Computed values

1. BiTiRuO6 (P312): r²SCAN mean on site force constant (Bi) 119 N/m, mean on site force constant (Ti) 257 N/m, mean on site force constant (Ru) 539 N/m, mean on site force constant (O) 186 N/m
2. CuCo4GaSe8 (F-43m, #216): r²SCAN mean on site force constant (Cu) 70 N/m, mean on site force constant (Co) 223 N/m, mean on site force constant (Ga) 145 N/m, mean on site force constant (Se) 170 N/m
3. LiMgAl3H12 (P21/c, #14): r²SCAN mean on site force constant (Li) 35 N/m, mean on site force constant (Mg) 114 N/m, mean on site force constant (Al) 275 N/m, mean on site force constant (H) 87 N/m
4. SrMoO4 (Cmcm): r²SCAN mean on site force constant (Sr) 104 N/m, mean on site force constant (Mo) 991 N/m, mean on site force constant (O) 252 N/m
5. Ta3B4 (Immm, #71): r²SCAN mean on site force constant (Ta) 336 N/m, mean on site force constant (B) 235 N/m
6. Cd2TeSe (I-42d): r2SCAN+rVV10 mean on site force constant (Cd) 82 N/m, mean on site force constant (Te) 109 N/m, mean on site force constant (Se) 114 N/m
7. Sr3ZnON2 (P4/mmm): r²SCAN mean on site force constant (Sr) 109 N/m, mean on site force constant (Zn) 229 N/m, mean on site force constant (O) 83 N/m, mean on site force constant (N) 157 N/m
8. Magnéli phase V4O7: r2SCAN+U mean on site force constant (V) 314 N/m, mean on site force constant (O) 200 N/m
9. LaIrSi-type BaPtAs: r2SCAN+rVV10 mean on site force constant (Ba) 64 N/m, mean on site force constant (Pt) 130 N/m, mean on site force constant (As) 156 N/m
10. Ti3InO (Cmcm, #63): r²SCAN mean on site force constant (Ti) 166 N/m, mean on site force constant (In) 151 N/m, mean on site force constant (O) 199 N/m
11. Ca2TiO4 (Pnma): r²SCAN mean on site force constant (Ca) 139 N/m, mean on site force constant (Ti) 589 N/m, mean on site force constant (O) 197 N/m
12. NaLiSiF6 (P312, #149): r²SCAN mean on site force constant (Na) 52 N/m, mean on site force constant (Li) 63 N/m, mean on site force constant (Si) 649 N/m, mean on site force constant (F) 186 N/m
13. Sr3Be2O5 (P21/c, #14): r²SCAN mean on site force constant (Sr) 130 N/m, mean on site force constant (Be) 316 N/m, mean on site force constant (O) 197 N/m
14. Mg3Mo2Al18 (Fd-3m, #227): r²SCAN mean on site force constant (Mg) 48 N/m, mean on site force constant (Mo) 258 N/m, mean on site force constant (Al) 108 N/m
15. Cu2Ga2TeSe3 (C2): r²SCAN mean on site force constant (Cu) 64 N/m, mean on site force constant (Ga) 140 N/m, mean on site force constant (Te) 147 N/m, mean on site force constant (Se) 138 N/m
16. Cr2VSe4 (C2/m, #12): r²SCAN mean on site force constant (Cr) 156 N/m, mean on site force constant (V) 118 N/m, mean on site force constant (Se) 136 N/m
17. Mn5Ga6 (C2/m, #12): r²SCAN mean on site force constant (Mn) 111 N/m, mean on site force constant (Ga) 101 N/m
18. Cr2(SO4)3 (R-3): r2SCAN+U mean on site force constant (Cr) 362 N/m, mean on site force constant (S) 1231 N/m, mean on site force constant (O) 389 N/m
19. PbSnTe2 (R-3m, #166): r2SCAN+rVV10 mean on site force constant (Pb) 41 N/m, mean on site force constant (Sn) 40 N/m, mean on site force constant (Te) 56 N/m
20. Tl2Sr3I8 (C2/m): r2SCAN+rVV10 mean on site force constant (Tl) 22 N/m, mean on site force constant (Sr) 67 N/m, mean on site force constant (I) 36 N/m
21. LaBiO2Te (I4mm, #107): r²SCAN mean on site force constant (La) 166 N/m, mean on site force constant (Bi) 125 N/m, mean on site force constant (O) 119 N/m, mean on site force constant (Te) 60 N/m
22. BiInS2 (R3m, #160): r2SCAN+rVV10 mean on site force constant (Bi) 89 N/m, mean on site force constant (In) 27 N/m, mean on site force constant (S) 64 N/m
23. Ba2Sr(BO3)2 (R-3m): r²SCAN mean on site force constant (Ba) 97 N/m, mean on site force constant (Sr) 151 N/m, mean on site force constant (B) 594 N/m, mean on site force constant (O) 276 N/m
24. Bi6SeO12 (R-3, #148): r²SCAN mean on site force constant (Bi) 199 N/m, mean on site force constant (Se) 466 N/m, mean on site force constant (O) 145 N/m
25. Cu2MnGaTe4 (I-42m, #121): r2SCAN+rVV10 mean on site force constant (Cu) 78 N/m, mean on site force constant (Mn) 103 N/m, mean on site force constant (Ga) 117 N/m, mean on site force constant (Te) 121 N/m
26. ZnAl4As4Se (R3m, #160): r²SCAN mean on site force constant (Zn) 94 N/m, mean on site force constant (Al) 162 N/m, mean on site force constant (As) 178 N/m, mean on site force constant (Se) 135 N/m
27. BaZnTe2O7 (Ama2, #40): r²SCAN mean on site force constant (Ba) 84 N/m, mean on site force constant (Zn) 154 N/m, mean on site force constant (Te) 577 N/m, mean on site force constant (O) 213 N/m
28. Ca3MoO6 (R-3, #148): r²SCAN mean on site force constant (Ca) 149 N/m, mean on site force constant (Mo) 534 N/m, mean on site force constant (O) 189 N/m
29. GaO (Immm, #71): r²SCAN mean on site force constant (Ga) 229 N/m, mean on site force constant (O) 204 N/m
30. matlockite-type SrBrF: r²SCAN mean on site force constant (Sr) 93 N/m, mean on site force constant (Br) 51 N/m, mean on site force constant (F) 71 N/m
31. ordered Mg0.8Cd0.2Se (P3m1, #156): r2SCAN+rVV10 mean on site force constant (Mg) 98 N/m, mean on site force constant (Cd) 96 N/m, mean on site force constant (Se) 112 N/m
32. LiV(PO4)F (P-1, #2): r2SCAN+U mean on site force constant (Li) 51 N/m, mean on site force constant (V) 365 N/m, mean on site force constant (P) 990 N/m, mean on site force constant (O) 347 N/m, mean on site force constant (F) 139 N/m